DFT results

formula; space group; system; theory; remark; result; experiment
Ba2SnTiO6; P4/mmm; +1% (110) biaxial strain; PBE0; -; computed band gap 4.04 eV; -
SnSiO4; P2; +1.6% (010) biaxial strain; MACE-MPA-0 (machine-learned potential); -; "ΔE vs. the undeformed cell 1.827 meV/atom; average in-plane stress (tensile positive) 1.183 GPa"; -
Zr4Hf3N7; C2/m; +3% (001) biaxial strain; MACE-MPA-0 (machine-learned potential); -; cell volume per atom 12.4 A^3/atom; -
Ga2AlPAs2; I-4m2; -3.6% (100) biaxial strain; DFT (PBEsol); doubtful; "relative permittivity εr (electronic contribution, averaged over directions) 11.06; directionally averaged long-wavelength refractive index 3.325"; -
Bi2Sb2Se3Te3; Cm; -; DFT-LDA; doubtful: it includes the strain energy of another functional's geometry; E_form -0.18 eV/atom; -
Ta3MoC4; Pm-3m; -; DFT (PBE); -; computed band gap 0.00 eV; -
MgMoO4; I41/amd; -; TPSS; doubtful: it includes the strain energy of another functional's geometry; E_form -2.20 eV/atom; MgMoO4 (C2/m): formation enthalpy -1401.2 kJ/mol (298 K)
NbWHf2O8; Pm; -; DFT (PBEsol); -; "density 8.809 g cm⁻³; ⟨dNN⟩ 2.019 Å; length of lattice vector a 4.859 Å; unit-cell parameter b 3.048 Å; unit cell dimension c 9.696 Å; β angle of the conventional unit cell 90.14 degrees"; -